DFT results

- Al4 supported on H-capped Si(111), with a single H atom per top-layer Si atom: r²SCAN+rVV10 (remark: this method missed its lab check; reactions weren't searched for, so a lower one may exist) energy difference E(surface bonds broken) − E(lowest intact form) -2.09 eV
- Mo_5 on hydroxylated α-Al₂O₃(0001) (15.3 bridging OH nm⁻²): r²SCAN+rVV10 (remark: this method missed its lab check; reactions weren't searched for, so a lower one may exist) energy difference E(surface bonds broken) − E(lowest intact form) -1.44 eV
- supported molybdenum cluster of 4 atoms on uncovered CoSi₂(111) (Si-Co-Si trilayer-terminated): r²SCAN+rVV10 (remark: this method missed its lab check; reactions weren't searched for, so a lower one may exist) energy difference E(surface bonds broken) − E(lowest intact form) -0.04 eV
- Mo_n cluster (n = 6) adsorbed on a 1T-phase SnS₂ monolayer: r²SCAN+rVV10 (remark: this method missed its lab check; reactions weren't searched for, so a lower one may exist) energy difference E(surface bonds broken) − E(lowest intact form) -7.96 eV